Computed values

Crystal; Symmetry; Case; experimental value; Functional; Remark; Surface energy γ [J/m²]
tetragonal GaPtMg2Sr; I4mm; (100) surface plane, 6.6 Å thick film; -; r2SCAN+SOC; doubtful: it includes the strain energy of another functional's geometry; 0.9
hexagonal SnNb4C2S; P-6m2; (11-20) surface plane, 4.9 Å thick film; -; HSE; doubtful: it includes the strain energy of another functional's geometry; 2.0
tetragonal CuBaPS4; I-4; (100) surface plane, 10.1 Å thick film; -; GGA-PBEsol; -; 0.2
InAl3P3Sb; R3m; (11-20) surface, 6.1 Å film; -; r²SCAN; -; 0.8
rhombohedral Ag2Sc2C; R-3m; (11-20) surface plane, 9.7 Å thick film; -; PET-OMAD-S (machine-learned potential); -; 1.3
monoclinic Ni2Co; C2/c; (001) surface plane, 12.0 Å thick film; -; MEAM (force field); -; 1.7
SrZrSe3; Pnma; (010) surface, 5.9 Å film; -; vdW-DF-cx; doubtful: it includes the strain energy of another functional's geometry; 0.9
tetragonal RhTi2; I4/mmm; (001) surface plane, 14.5 Å thick film; -; vdW-DF-C09; doubtful: it includes the strain energy of another functional's geometry; 3.2
orthorhombic FeCaO3; Pnma; (100) surface plane, 10.5 Å thick film; -; r2SCAN+rVV10; -; 1.2
monoclinic Ga3Pt2Mg4; C2/m; (110) surface plane, 8.1 Å thick film; -; LDA; doubtful: it includes the strain energy of another functional's geometry; 1.5
tetragonal WCaO4; I41/amd; (100) surface plane, 3.7 Å thick film; -; HISS; doubtful: it includes the strain energy of another functional's geometry; 0.4
Ga2NP; Pmc21; (110) surface, 6.1 Å film; -; HSE; -; 0.7
orthorhombic Hg2CdSe2Te; Cmc21; (100) surface plane, 19.8 Å thick film; -; GGA-PBEsol; -; 0.2
tetragonal RuHfSc4; P4/mmm; (110) surface plane, 9.0 Å thick film; -; HSE; doubtful: it includes the strain energy of another functional's geometry; 1.5
Ca3La2; R-3m; (11-20) surface, 3.7 Å film; -; r²SCAN; -; 0.7
tetragonal Ga4Mn5V; P4/mmm; (101) surface plane, 11.1 Å thick film; -; r²SCAN; doubtful: it includes the strain energy of another functional's geometry; 1.5
cubic FeFr3F6; Fm-3m; (110) surface plane, 6.8 Å thick film; -; r²SCAN; -; 0.2
trigonal Cu2YCaGe2; P-3m1; (11-20) surface plane, 4.2 Å thick film; -; GGA-PBEsol; -; 1.3
BaO; P63/mmc; (10-10) surface, 3.9 Å film; -; HSEsol; doubtful: it includes the strain energy of another functional's geometry; 0.4
tetragonal Al8Rh; I4/mmm; (100) surface plane, 8.4 Å thick film; -; SevenNet-l3i5 (machine-learned potential); -; 0.7
orthorhombic Zn5VHf6; Cmmm; (010) surface plane, 13.9 Å thick film; -; r²SCAN; doubtful; 1.8
monoclinic NbHfLaN3; P21/m; (100) surface plane, 16.7 Å thick film; -; r²SCAN; -; 2.2
Ta4NbC5; I4/m; (001) surface, 8.9 Å film; -; HSE12s; doubtful: it includes the strain energy of another functional's geometry; 1.7
trigonal In6NiMgSr2; P-3m1; (10-10) surface plane, 17.9 Å thick film; -; r²SCAN; -; 0.6
Ca8PtIn2; C2/m; (001) surface, 6.7 Å film; -; r2SCAN+SOC; doubtful: it includes the strain energy of another functional's geometry; 0.7
orthorhombic ZnRh2B; Cmcm; (110) surface plane, 11.2 Å thick film; -; GGA-PBEsol; -; 2.3
tetragonal Al3Pd2Nb; P4/mmm; (101) surface plane, 8.5 Å thick film; -; r2SCAN+SOC; doubtful: it includes the strain energy of another functional's geometry; 1.9
tetragonal CuAu4; I4/mmm; (101) surface plane, 8.5 Å thick film; Cu0.2Au0.8 (alloy): mean surface energy = 1.14 J/m² (1123 K); SOGGA; doubtful: it includes the strain energy of another functional's geometry; 1.4
Pt2AuAg3; P-3m1; (0001) surface, 21.2 Å film; -; PET-OMat-S (machine-learned potential); -; 0.9
FeIn2Se4; I-42m; (101) surface, 5.1 Å film; -; LDA; doubtful: it includes the strain energy of another functional's geometry; 0.4
tetragonal AlGaBa; P4/nmm; (100) surface plane, 4.4 Å thick film; -; PBEsol+D3(BJ); doubtful: it includes the strain energy of another functional's geometry; 1.0
rhombohedral ZnHg2MgTe4; R3m; (11-20) surface plane, 6.8 Å thick film; -; PET-MAD-S 1.6 (machine-learned potential); -; 0.3